Computed values

InAs0.875Sb0.125/In0.1875Al0.8125As0.5Sb0.5 on In0.75Al0.25As(001) by HSE06 + spin-orbit coupling → E_c(In₀.₁₈₇₅Al₀.₈₁₂₅As₀.₅Sb₀.₅) - E_c(InAs₀.₈₇₅Sb₀.₁₂₅) 1.18 eV, E_v(InAs₀.₈₇₅Sb₀.₁₂₅) - E_v(In₀.₁₈₇₅Al₀.₈₁₂₅As₀.₅Sb₀.₅) 0.237 eV, calculated E_g(InAs₀.₈₇₅Sb₀.₁₂₅) 0.139 eV, calculated E_g(In₀.₁₈₇₅Al₀.₈₁₂₅As₀.₅Sb₀.₅) 1.55 eV
Ca (110) deposited on MnIr (110) by r2SCAN+rVV10 → W_sep 2.59 J/m2, minimum interfacial distance 2.93 Å, contact potential difference Φ(Ca) − Φ(MnIr) -1.94 eV
P63/mmc Er(0001) on Fm-3m Cs2SnCl6(111) by r2SCAN+rVV10 → minimum interfacial distance 2.82 Å, interface dipole Δ -0.00389 eV
CaMoO₄ (112) deposited on YNbO₄ (22-1), fit 2 by r2SCAN+rVV10 → W_sep 2.09 J/m2, minimum interfacial distance 2.33 Å, interface dipole Δ -0.261 eV
CaCl₂ (010)/CaTa₄O₁₁ (10-12) stack by r2SCAN+rVV10 with HSE06 band edges → E_v(CaCl₂) - E_v(CaTa₄O₁₁) 0.317 eV, E_c(CaCl₂) - E_c(CaTa₄O₁₁) 2.41 eV
Cu (111) deposited on PbF₄ (001) by r2SCAN+rVV10 (remark: this method failed a lab check: work of separation) → W_sep 2.84 J/m2
I41/amd CaCrO4(100) on P63/mmc MoTe2(0001) by r2SCAN+rVV10 → W_sep 0.332 J/m2, minimum interfacial distance 3.15 Å, interface dipole Δ 0.455 eV
RhSi (111) deposited on HgF₂ (111) by r2SCAN+rVV10 → minimum interfacial distance 1.61 Å, interface dipole Δ -1.32 eV
KF (100)/LiRhO₂ (10-14) stack, fit 2 by r2SCAN+rVV10 with HSE06 band edges → E_v(KF) - E_v(LiRhO₂) -3.67 eV, E_c(KF) - E_c(LiRhO₂) 1.35 eV
CaTe (100)/CdTe (100) stack, fit 2 by r2SCAN+rVV10 with HSE06 band edges → E_v(CaTe) - E_v(CdTe) -0.268 eV, E_c(CaTe) - E_c(CdTe) 0.465 eV
Ni (001) bonded to SrMoO₄ (112) by r2SCAN+rVV10 → interfacial spacing d 1.44 Å
Au (111) deposited on VH₂ (111) by r2SCAN+rVV10 → W_sep 2.23 J/m2, minimum interfacial distance 2.49 Å, contact potential difference Φ(Au) − Φ(VH₂) 0.624 eV
AlN (10-10)/SrMg₂Bi₂ (10-11) stack by r2SCAN+rVV10 with HSE06 band edges → E_v(AlN) - E_v(SrMg₂Bi₂) -2.80 eV, E_c(AlN) - E_c(SrMg₂Bi₂) 2.28 eV
Hf7ZrO16 [P-42m], (001) surface by r2SCAN → specific surface energy 3.5 J/m2
LiH (100)/hexagonal CuAlO₂ (10-10) stack by r2SCAN+rVV10 with HSE06 band edges → E_v(LiH) - E_v(CuAlO₂) 0.284 eV, E_c(LiH) - E_c(CuAlO₂) 0.744 eV
BaCdAsF [P4/nmm] by HSE06 → N_v*K* for holes (HSE06) 2.6, HSE06 hole effective mass along the lightest direction 0.37 m_0, minimum vertical separation between the two highest valence bands near the VBM (HSE06) 0.18 eV, assured N_v*K* for holes (HSE06) 2.6, assured m*_DOS,h (HSE06) 1.04 m_0
BeAl₂O₄ (010) deposited on Ge (100) by r2SCAN+rVV10 → W_sep 0.773 J/m2, minimum interfacial distance 1.90 Å, interface dipole Δ -0.428 eV
ErSi on Si(111) by r2SCAN → interfacial energy σ 0.928 J/m2
rhombohedral Al₂O₃ (01-12)/trigonal SiO₂ (01-11) stack by r2SCAN+rVV10 with HSE06 band edges → E_v(Al₂O₃) - E_v(SiO₂) 0.621 eV, E_c(Al₂O₃) - E_c(SiO₂) 0.953 eV
Fm-3m CoSi2(111) on P42/nmc ZrO2(101) by r2SCAN+rVV10 with HSE06 band edges (remark: this method failed a lab check: a barrier's change between two metals on one substrate) → barrier height Φ_Bn 1.40 eV, barrier height Φ_Bp 4.29 eV
Rh (110) deposited on TbMg (110) by r2SCAN+rVV10 → W_sep 4.51 J/m2, minimum interfacial distance 2.63 Å, contact potential difference Φ(Rh) − Φ(TbMg) 0.830 eV
SrWO₄ (001) deposited on Sb₂S₃ (100) by r2SCAN+rVV10 → W_sep 0.268 J/m2, minimum interfacial distance 2.75 Å, interface dipole Δ 0.0641 eV
Ga₂GeP₄Zn [I-4] by r2SCAN → mass per unit volume 4.15 g/cm3, energy relative to competing phases 8 meV atom⁻¹, cohesive energy of the solid 3.47 eV atom⁻¹
YSF (10-10) deposited on K₂MgH₄ (001) by r2SCAN+rVV10 → W_sep 0.321 J/m2, minimum interfacial distance 2.33 Å, interface dipole Δ 0.891 eV
Si (111)/BAs (110) stack by r2SCAN+rVV10 with HSE06 band edges → E_v(Si) - E_v(BAs) 0.158 eV, E_c(Si) - E_c(BAs) -0.481 eV
BeMn₇Ni₈ [Pm-3m] by r2SCAN → highest magnetic moment on any atom 3.80 Bohr magnetons, μ_0M 2.05 T, magnitude of the spin polarization at the Fermi level 29 %, E(lowest non-FM order) − E(FM) 42 meV per magnetic atom
AlLaO₃/GaN insulator-semiconductor interface by r2SCAN with hybrid band edges (remark: a learned potential made the glass) → E_v(GaN) - E_v(AlLaO₃) 0.904 eV
LiCl (100)/hexagonal BN (0001) stack by r2SCAN+rVV10 with HSE06 band edges → E_v(LiCl) - E_v(BN) -1.21 eV, E_c(LiCl) - E_c(BN) 1.16 eV
Pm-3m SrTiO3(100) on P4/nmm LaSF(001) by r2SCAN+rVV10 → W_sep 1.06 J/m2, minimum interfacial distance 2.53 Å, interface dipole Δ -0.0939 eV
AgAlS₂ (101)/InGaZnO₄ (11-20) stack by r2SCAN+rVV10 with HSE06 band edges → E_v(AgAlS₂) - E_v(InGaZnO₄) 1.49 eV, E_c(AgAlS₂) - E_c(InGaZnO₄) 1.69 eV
KMgF₃ (110)/AlGaAs₂ (100) [zincblende (110)] stack, fit 2 by r2SCAN+rVV10 with HSE06 band edges → E_v(KMgF₃) - E_v(AlGaAs₂) -6.98 eV, E_c(KMgF₃) - E_c(AlGaAs₂) 1.07 eV
AlGaN₂ (010) [wurtzite (10-10)]/hexagonal GaN (10-10) stack by r2SCAN+rVV10 with HSE06 band edges → E_v(AlGaN₂) - E_v(GaN) -0.434 eV, E_c(AlGaN₂) - E_c(GaN) 0.755 eV